First-principles data

bare TiN(100), N atom (in C6H14N; bonded to 2 C, and to Ti of the surface) of the adsorbed product of the step SiH3* → SiH2* + H* (earlier: SiH3(NiPr2) dissociates at its bond to NiPr2), coverage 0.86 per nm²
functional: RPBE ΔSCF on r2SCAN+rVV10 geometries
remark: not checked against measurements; the product may have lower forms
ΔBE(N 1s) vs. N bonded to 2 C and Si in SiH3(NiPr2)(g) (adsorbate-free surface work function added): -3.37 eV

adsorbate-free Ge(100) with buckled Ge-Ge dimers in a p(2×2) arrangement, N atom (in C6H18N3Ti; bonded to 2 C and Ti, and to Ge of the surface) of the adsorbed product of the step Ti(NMe2)4 → Ti(NMe2)3* + NMe2*, coverage 0.78 per nm²
functional: PBEsol ΔSCF on r2SCAN+rVV10 geometries
remark: not checked against measurements; the product may have lower forms
shift in nitrogen 1s binding energy from that of nitrogen bonded to 2 C and Ti in gaseous tetrakis(dimethylamino)titanium: 0.95 eV

SiO2/Si3N4, N atom (bonded to 3 Si at 1.66 to 1.93 Å; 3.6 Å from the defect's centre; 4.0 Å into the amorphous Si3N4 from the other interface) at a Si dangling bond (backed by three N) with Sb in place of the Si (charge -2; 6.5 Å into the amorphous Si3N4 from the interface) in a stack
functional: PBEsol ΔSCF on HSE06 geometries
remark: atoms' shifts narrowly missed their lab check; one small model of the interface; the defect has rebonded away from its first site
N 1s CLS vs. the same atom with the defect absent: -2.47 eV
N 1s binding-energy shift excluding final-state screening, vs. the same atom with no defect: -2.41 eV
final-state (screening) contribution to the N 1s binding energy shift relative to the same atom in the defect-free structure: -0.06 eV

bare Si(100), with buckled dimers (p(2×2)), N atom (bonded to H, C and Si, and to Si of the surface) of intact adsorbed SiH2(NHtBu)2, coverage 0.42 per nm²
functional: HSE06 ΔSCF on r2SCAN+rVV10 geometries
remark: not checked against measurements; at best metastable, as a reacted form is lower
core-level N 1s binding-energy shift (relative to N bonded to H, C and Si in gaseous SiH2(NHtBu)2): 1.17 eV